Computed values

r2SCAN+rVV10 gives Ba4In2Te2Se5 [P4/mbm] an average Bader charge of Ba of 1.45 e, an average Bader charge of In of 0.97 e, an average Bader charge of Te of -0.82 e and an average Bader charge of Se of -1.22 e.
r2SCAN gives CaRhBi [Pnma] an elastic tensor component C44 of 34.0 GPa, an elastic tensor component C55 of 20.3 GPa and an elastic tensor component C66 of 22.7 GPa.
r2SCAN predicts that AuNi3Sc4 [R-3m] has a formation enthalpy of -0.54 eV per atom.
r2SCAN predicts that VMn4Al3 [P4/mmm] has a reflectance at a wavelength of 450 nm of 51 %, a reflectance at a wavelength of 550 nm of 49 %, a reflectance at a wavelength of 633 nm of 50 % and a reflectance at a wavelength of 650 nm of 51 %.
r2SCAN predicts that AsCaPd2Si [I4mm] has an ε2^inter(0.5 eV) of 32, an ε2^inter(0.75 eV) of 21, an ε2^inter(1 eV) of 19, an ε2^inter(1.25 eV) of 19, an ε2^inter(1.5 eV) of 17 and an ε2^inter(2 eV) of 13.
HSE06 predicts that C13H10ClFO3S2 [P-1] has a theoretical min. direct gap of 3.47 eV and a theoretical energy gap including spin-orbit interaction of 3.37 eV.
r2SCAN+rVV10 shifted to the HSE06 gap predicts that rock salt lead selenide [Fm-3m] has a long-wavelength refractive index of 4.10, an electronic part of the relative permittivity (εel) of 16.8, a refractive index at 589 nm of 5.34, a photon energy hν at the 1 per micron onset of direct absorption of 0.94 eV, a theoretical onset energy in excess of the band gap Eg of 0.21 eV and a photon energy hν at the 10 per micron onset of direct absorption of 1.77 eV. Experiment gives it a refractive index of 4.64 (at 826.6 nm) and an electronic permittivity of 24 (cubic).
r2SCAN predicts that Fe6Hf5Sc [Immm] has a shortest Hf–Fe distance of 2.68 Å and a shortest Sc–Fe distance of 2.72 Å.
HSE06 gives MoO4P [Cmcm] a magnitude of the largest Mo magnetic moment within atomic spheres of 1.74 μB.
r2SCAN+rVV10 shifted to the HSE06 gap predicts that AsBa4OSb [Cmcm] has a long-wavelength refractive index of 2.79, an electronic part of the relative permittivity (εel) of 7.79, a refractive index at 589 nm of 3.30, a double refraction at long wavelengths of 0.062, a birefringence (λ = 589 nm) of 0.301 and a photon energy hν at the 1 per micron onset of direct absorption of 1.23 eV.
r2SCAN gives HoNiGe [Pnma] an average interband ε₂ between 800 and 2500 nm of 18.
r2SCAN+rVV10 shifted to the HSE06 gap gives Br6KNaNp [P-31c] a long-wavelength refractive index of 1.76, an electronic part of the relative permittivity (εel) of 3.09, a refractive index at 589 nm of 1.80, a double refraction at long wavelengths of 0.004, a birefringence (λ = 589 nm) of 0.004 and an Abbe coefficient of 22.
r2SCAN+rVV10 gives AgAuSb4 [P2/m] an average Bader charge of Ag of -0.11 e, an average Bader charge of Au of -0.55 e and an average Bader charge of Sb of 0.17 e.
r2SCAN+U+rVV10 predicts that CaCl5CsMn [C2/c] has a Curie-Weiss temperature θCW of -0.95 K.
r2SCAN gives Co4Cu [I4/m] a V/N of 10.9 Å³ per atom.
r2SCAN gives CoIn2Pt2Sc5 [P4/mbm] a formation enthalpy of -0.73 eV per atom.
r2SCAN gives Co3La8Pt2 [C2/m] a density of states at the Fermi energy including spin-orbit interaction of 0.70 per eV per atom and a binding energy per atom relative to free atoms (SOC included) of 4.54 eV per atom.
r2SCAN+rVV10 predicts that PdSr3 [Cmcm] has a density of states at the Fermi level of 0.46 per eV per atom.
r2SCAN predicts that GaSc2Zn2 [C2/m] has a n(Sc 3d) per atom summed over filled states of 2.0, a centroid of the occupied Sc 3d PDOS (EF = 0) of -1.42 eV, a n(Zn 3d) per atom summed over filled states of 9.9, a centroid of the occupied Zn 3d PDOS (EF = 0) of -7.37 eV, a n(Ga 4s) per atom summed over filled states of 1.4 and a centroid of the occupied Ga 4s PDOS (EF = 0) of -6.71 eV.
r2SCAN predicts that AuIn3Sn [C2/m] has a density of states at the Fermi level of 0.42 per eV per atom.
HSE06 predicts that LaTiO2N [Imma] has a theoretical E_gap of 2.06 eV.
r2SCAN shifted to the HSE06 gap gives CaF6RbSc [Imma] an index of refraction for a-polarized light (589 nm) of 1.41, a refractive index nb at 589 nm of 1.39 and a real part of the refractive index for E ∥ c at 589 nm of 1.40.
r2SCAN+rVV10 gives C12H9O3PSe [R3c] a V/N of 11.1 Å³ per atom.
r2SCAN predicts that Au4InSb2Sn [I4/mmm] has a real part of the dielectric constant at a wavelength of 633 nm of -26 and an imaginary part of the dielectric function at 633 nm of 28.
r2SCAN gives C2CuGaV4 [P-6m2] an average interband ε₂ between 800 and 2500 nm of 45.
r2SCAN predicts that LaZn2Al3 [C2/m] has a nearest-neighbour Zn–Zn distance of 2.39 Å, a shortest Zn–Al distance of 2.51 Å and a shortest La–Zn distance of 3.15 Å.
r2SCAN+rVV10 predicts that AsSeTe2Y4 [P2/m] has a C_abs/V of a small sphere in water (400–700 nm) of 19 μm²/μm³ and a C_abs/V of a small sphere in water (700–1350 nm) of 15 μm²/μm³.
r2SCAN predicts that H6Li3Rh [Pnma] has a me*[010] of 0.37 m₀, an effective electron mass in the a direction of 0.50 m₀ and a me* along c of 0.75 m₀.
r2SCAN gives α-Ce [Fm-3m] an ε2^inter(3 eV) of 22 and an ε2^inter(5 eV) of 4.6.
r2SCAN gives GeIr4TiZn2 [P4/mmm] a V/N of 13.9 Å³ per atom.
r2SCAN predicts that NbScSi [I4/mmm] has a reflectance at a wavelength of 450 nm of 53 %, a reflectance at a wavelength of 550 nm of 53 %, a reflectance at a wavelength of 633 nm of 52 % and a reflectance at a wavelength of 650 nm of 53 %.
r2SCAN+U shifted to the HSE06 gap predicts that delafossite CoCuO2 has a theoretical onset energy in excess of the band gap Eg of 0.78 eV, a photon energy hν at the 10 per micron onset of direct absorption of 3.22 eV, a coefficient of direct absorption for 589 nm light of 0.00 per μm and a limiting efficiency of a 0.5-micrometre-thick solar cell based on the direct absorption spectrum of 2.0 %.